Computed values

- β-Ga2O3 (space group C2/m) doped with 9.5×10²⁰ cm⁻³ Ce substituting for 2.5% of the Ga, periodically repeated neutral dopants, site with 6 O neighbors, r2SCAN lattice constants of the pristine host, no SOC: LAK on r2SCAN geometries (remark: not checked against measurements; dopant states pin the Fermi level, so the carrier count is an estimate) share of the conduction band edge on Ce 0.4 %, spin splitting of the conduction band edge (minority minus majority) 0.003 eV
- Ce-substituted InGaZnO4 (R3m, 25% of the In sublattice, 3.1×10²¹ cm⁻³), periodically doped crystal, Ga and Zn segregated by layer, neutral dopants, cell held at the pristine r2SCAN size and shape, no spin-orbit interaction: TASK on r2SCAN geometries (remark: not checked against measurements; dopant states pin the Fermi level, so the carrier count is an estimate) share of the conduction band edge on Ce 0.7 %, spin splitting of the conduction band edge (minority minus majority) 0.012 eV
- InGaZnO4 (R3m) with Ce on 11.1% of the Ga sites (1.4×10²¹ cm⁻³), crystal with Ga and Zn in separate layers, periodic array of neutral dopants, at the undoped r2SCAN lattice, no spin-orbit coupling: LAK on r2SCAN geometries (remark: not checked against measurements; dopant states pin the Fermi level, so the carrier count is an estimate) share of the conduction band edge on Ce 8.2 %, spin splitting of the conduction band edge (minority minus majority) 0.080 eV
- β-phase Ga2O3 (C2/m) at a doping level of 1.6×10²¹ cm⁻³ (Ce substituting for 4.17% of the Ga atoms), periodically repeated neutral dopants, site with 6 O neighbors and point symmetry m, r2SCAN lattice constants of the pristine host, no SOC: TASK on r2SCAN geometries (remark: not checked against measurements; dopant states pin the Fermi level, so the carrier count is an estimate) share of the conduction band edge on Ce 1.1 %, spin splitting of the conduction band edge (minority minus majority) 0.009 eV